First-principles data

We ran DFT-r2SCAN on an O atom (bonded to 1 In, 1 Ga and 1 Zn at 1.84 to 2.12 Å) in In-Ga-Zn oxide (amorphous, 3:1:1 metal atomic ratio) (melt-quench model no. 8, without defects) (remark: such values missed their lab check; a learned potential made the glass) and found that its electric quadrupole coupling constant C_Q of the O-17 nucleus is -3.26 MHz and its EFG asymmetry parameter η is 0.72. We ran PBEsol on HSE06 geometries on an O vacancy with added 2 H (charge +4; 6.3 Å into the amorphous InGaZnO4 from the interface; nearest its centre are Ga at 1.8 Å, O at 2.1 Å and O at 2.1 Å) in a stack of amorphous Al$_2$O$_3$ film on amorphous InGaZnO$_4$ (remark: atoms' shifts narrowly missed their lab check; one small model of the interface; includes a wider rearrangement of the stack; an unsure alignment; the passivant doesn't stay bonded at the defect) and found that its initial-state In 3d binding energy shift due to the defect, for a single atom 5.0 Å from the defect centre is 0.31 eV.